DFT results

AuCu3-type In3Sc (Pm-3m) by DFT-LDA → density of electronic states g(E) within roughly 0.2 eV on either side of the Fermi level 0.491 states/eV per atom, Fermi velocity averaged over the Fermi surface 6.609 10⁵ m/s
CuBiSe2 (R3m) by DFT (PBEsol) → density of electronic states g(E) within roughly 0.2 eV on either side of the Fermi level 0.421 states/eV per atom, Fermi velocity averaged over the Fermi surface 4.246 10⁵ m/s
Ni2CoSi6 (Immm), uniaxial strain ∥ [010]: -2% by DFT-LDA → density of electronic states g(E) within roughly 0.2 eV on either side of the Fermi level 0.159 states/eV per atom
TiSi2 (Fm-3m) by DFT (PBE) → density of electronic states g(E) within roughly 0.2 eV on either side of the Fermi level 1.142 states/eV per atom, Fermi velocity averaged over the Fermi surface 3.407 10⁵ m/s, largest atomic spin magnetic moment 0.037 μB
Gd2CuO4 (I4/mmm), -1.5% biaxial strain in the (001) plane by DFT (PBE) (remark: doubtful) → density of electronic states g(E) within roughly 0.2 eV on either side of the Fermi level 0.101 states/eV per atom, spin polarization around the Fermi energy 6.62 %
A15 V3Ir (Pm-3n) by DFT (PBEsol) → density of electronic states g(E) within roughly 0.2 eV on either side of the Fermi level 0.667 states/eV per atom
W by DFT (PBEsol) → density of electronic states g(E) within roughly 0.2 eV on either side of the Fermi level 0.462 states/eV per atom, Fermi velocity averaged over the Fermi surface 8.222 10⁵ m/s, energy relative to the face-centred cubic (fcc) structure -495.6 meV atom⁻¹
CdSnSeTe (R3m), using the SnZnSeTe cell parameters by DFT (PBEsol) → density of electronic states g(E) within roughly 0.2 eV on either side of the Fermi level 0.251 states/eV per atom, Fermi velocity averaged over the Fermi surface 6.432 10⁵ m/s
inverse Heusler CoMn2Ge by DFT (PBEsol) (remark: doubtful) → density of electronic states g(E) within roughly 0.2 eV on either side of the Fermi level 0.837 states/eV per atom, Fermi velocity averaged over the Fermi surface 1.237 10⁵ m/s, spin polarization around the Fermi energy 97.01 %, largest atomic spin magnetic moment 2.651 μB
Th3Si2 (P4/mbm), using the Th3Ge2 cell parameters by r2SCAN+SOC → density of electronic states g(E) within roughly 0.2 eV on either side of the Fermi level 0.783 states/eV per atom
MnCoPd3Ni3 (P-4m2), +1% biaxial strain in the (001) plane, other dimensions held by DFT (PBE) → density of electronic states g(E) within roughly 0.2 eV on either side of the Fermi level 1.038 states/eV per atom, spin polarization around the Fermi energy -72.02 %, largest atomic spin magnetic moment 3.666 μB
Nb5CN4 (P-6m2), at p = 6 GPa by DFT (PBEsol) → density of electronic states g(E) within roughly 0.2 eV on either side of the Fermi level 0.289 states/eV per atom